The (110) surface of Ba2HoTaO6 (Fm-3m) (5.9 Å film) was studied in MS1 (remark: doubtful: it includes the strain energy of another functional's geometry), where its specific surface energy equals 1.2 J m⁻². A (10-10) slab of LaNi2ScSn2 (P-3m1, No. 164) (t_film = 7.6 Å) was studied in hybrid DFT (HSE06) (remark: doubtful: it includes the strain energy of another functional's geometry), where its specific surface energy equals 1.6 J m⁻². The (100) surface of NiTi (Pnma) (10.2 Å film) was studied in DFT (r2SCAN), where its specific surface energy equals 2.3 J m⁻². Within hybrid DFT (HSE06), the (11-20) surface of GaAl4P2As3 (R3m) (7.9 Å film) is found to have a specific surface energy of 0.8 J m⁻². Within optB88-vdW, a (010) slab of Cu2HfS3 (P21/m, No. 11) (t_film = 7.3 Å) (remark: doubtful: it includes the strain energy of another functional's geometry) is found to have a specific surface energy of 0.6 J m⁻². Within GAM, the (100) surface of Ag2CuSnSe4 (I-4) (11.7 Å film) (remark: doubtful: it includes the strain energy of another functional's geometry) is found to have a specific surface energy of 0.4 J m⁻². The (11-20) surface of RaSnF6 (R-3) (3.8 Å film) was studied in hybrid DFT (HSE06) (remark: doubtful: it includes the strain energy of another functional's geometry), where its specific surface energy equals 0.2 J m⁻². Within hybrid DFT (HSE06), a (11-20) slab of AuGaN2Zr4 (P-6m2, No. 187) (t_film = 4.9 Å) (remark: doubtful: it includes the strain energy of another functional's geometry) is found to have a specific surface energy of 1.8 J m⁻². A (100) slab of Bi2Pt (Pnnm, No. 58) (t_film = 11.2 Å) was studied in DFT (PBEsol), where its specific surface energy equals 1.1 J m⁻². A (110) slab of Mn5Nb4V (P4/mmm, No. 123) (t_film = 8.5 Å) was studied in PET-OMat-S (machine-learned potential), where its specific surface energy equals 2.4 J m⁻². A (100) slab of Co3Mn4Ni (I4/mmm, No. 139) (t_film = 8.0 Å) was studied in r²SCAN+rVV10 (remark: doubtful: it includes the strain energy of another functional's geometry), where its specific surface energy equals 2.7 J m⁻². Within hybrid DFT (HSE06), the (100) surface of VAlO3 (P21/m) (9.8 Å film) (remark: not the ground state) is found to have a specific surface energy of 1.5 J m⁻². Within DFT (PBEsol), a (010) slab of AgSrTe3V (P21/m, No. 11) (t_film = 6.3 Å) is found to have a specific surface energy of 0.6 J m⁻². Within DFT (r2SCAN), the (110) surface of HfRuSb (F-43m) (4.4 Å film) is found to have a specific surface energy of 1.5 J m⁻². A (11-20) slab of GaTiZn (P-6m2, No. 187) (t_film = 12.5 Å) was studied in DFT (r2SCAN), where its specific surface energy equals 1.5 J m⁻². Within MACE-MPA-0 (machine-learned potential), a (100) slab of InSe3Y (P21/m, No. 11) (t_film = 7.0 Å) is found to have a specific surface energy of 0.2 J m⁻².